First-principles data

Q: What does LDA give for Ru$_{2}$CoNiSi$_{4}$ (Cmmm) ((010) biaxial strain, ε$_{∥}$ = +1.5%, ε$_{⊥}$ = 0)?
A: The calculated band gap is 0.00 eV.

Task: estimate the HISS result for Pb$_{4}$H$_{6}$Cl$_{10}$Si$_{4}$ (P$\bar{1}$).
Answer: calculated band gap 3.25 eV

Task: estimate the GGA-PBEsol result for In$_{5}$Ga$_{2}$AlN$_{8}$ (P3m1) (under +2.25% shear between [1$\bar{1}$00] and [11$\bar{2}$0]) (remark: doubtful: the gap is so narrow that the bands may be crossed or inverted).
Answer: calculated band gap 0.11 eV

Q: What does HSE06+D3 give for C$_{4}$H$_{3}$As$_{3}$ (Pc)?
A: The calculated band gap is 2.84 eV.

Task: estimate the MS0 result for Y$_{5}$HfN$_{6}$ (C2/m) (under an applied pressure of 10 GPa).
Answer: calculated band gap 0.00 eV

Q: What does optB86b-vdW give for Zr$_{3}$Ni$_{4}$Si$_{3}$Ge (Imm2) (under biaxial strain of -2% in the (001) plane)?
A: The calculated band gap is 0.00 eV.

Task: estimate the GGA-PBEsol result for Be$_{3}$Zn$_{3}$Se$_{5}$Te (P3m1).
Answer: calculated band gap 0.88 eV

Q: What does B3LYP give for K2AgCoCl6 (P-3m1)?
A: The calculated band gap is 2.78 eV.

Q: What does LDA give for Hf$_{3}$FeIr$_{2}$ (P4/mmm) (under biaxial strain of -1.2% in the (001) plane)?
A: The calculated band gap is 0.00 eV.

Q: What does r2SCAN0 give for Ca$_{4}$Mg$_{4}$Si$_{3}$Ge (I4mm) (under biaxial strain of +0.5% in the (001) plane)?
A: The calculated band gap is 1.24 eV.

Q: What does r²SCAN give for YAgTeSe (P2/m)?
A: The calculated band gap is 0.88 eV.

Task: estimate the r2SCAN+SOC result for ZrPt$_{2}$In (Pm$\bar{3}$m).
Answer: calculated band gap 0.00 eV

Q: What does HSE06+D3 give for YLuCl$_{2}$Br$_{4}$ (C2)?
A: The calculated band gap is 5.39 eV.

Q: What does GGA-PBEsol give for Mn4IrPdNi2 (Cmmm) (at 10 GPa)?
A: The calculated band gap is 0.00 eV.

Task: estimate the WC result for Cs$_{4}$Rb$_{4}$ZnHgBi$_{4}$ (C2/m) (under an applied pressure of 1 GPa).
Answer: calculated band gap 0.51 eV

Task: estimate the HSE result for Ag$_{5}$Mn$_{2}$Sb (I4/mmm) (with the lattice vectors of Pd$_{5}$Mn$_{2}$Sb).
Answer: calculated band gap 0.00 eV